DFT results

* AsIn6N4P (P3m1): DFT-r2SCAN (remark: doubtful: the result may have an error that comes from the set-up or the analysis) average In-site bond length (first coordination sphere) 2.275 angstrom
* AlAsIn3N3 (Cm), on the lattice of Ga3AlN3As: DFT-r2SCAN (remark: doubtful: the result may have an error that comes from the set-up or the analysis) average In-site bond length (first coordination sphere) 2.125 angstrom